- orthorhombic H6SrTh2 (space group Immm, #71): derived from the RPA on the volume (on r2SCAN's orbitals) density by the RPA 7.39 g/cm³
- orthorhombic HfLi2O6Te (space group Pnn2, #34): derived from the RPA on the volume (on r2SCAN's orbitals) density by the RPA 6.17 g/cm³